Calculated properties

When a neutral Sc vacancy (site 2 of 2) in Mg$_3$Sc$_6$O (R$\bar{3}$m) (40-atom cell, μ$_i$ = μ$_i$(pure element)) is calculated with PBEsol, the defect formation energy is 1.4 eV.
When a neutral Se antisite on the Pt site (site 1 of 3) in Sn$_2$Pt$_3$SSe$_9$ (P3m1) (45-atom cell, μ$_i$ = μ$_i$(pure element)) is calculated with r2SCAN+D3(BJ), the defect formation energy is 2.1 eV.
We ran r2SCAN on a neutral Cl self-interstitial in cesium tetrachloroferrate(III) (Pnma) (24-atom cell, μ$_i$ = μ$_i$(pure element)) and found that its defect formation energy is 0.5 eV.
We ran LDA on a neutral Ni vacancy (5-fold site) in La$_2$Ni$_3$Zn$_5$ (P$\bar{4}$m2) (30-atom cell, μ$_i$ = μ$_i$(pure element)) (remark: doubtful: it includes the strain energy of another functional's geometry) and found that its defect formation energy is 0.9 eV.
We ran r2SCAN on a neutral O vacancy (2-fold site) in magnesium pyrovanadate (C2/m) (33-atom cell, μ$_i$ = μ$_i$(pure element)) and found that its defect formation energy is 3.5 eV.
We ran r2SCAN on a neutral Tl antisite on the Sb site (site 2 of 2) in AuTlSb (Pna2$_1$) (24-atom cell, μ$_i$ = μ$_i$(pure element)) and found that its defect formation energy is 0.5 eV.
When a neutral K vacancy (site 2 of 2) in K$_2$SrThS$_4$ (P2/m) (48-atom cell, μ$_i$ = μ$_i$(pure element)) is calculated with LDA (remark: doubtful: it includes the strain energy of another functional's geometry), the defect formation energy is 4.1 eV.
When a neutral Ga vacancy (next to 2 Co and 3 Ga) in LaCoGa$_6$ (P4/mmm) (32-atom cell, μ$_i$ = μ$_i$(pure element)) is calculated with HSE06 (remark: doubtful: it includes the strain energy of another functional's geometry), the defect formation energy is 1.7 eV.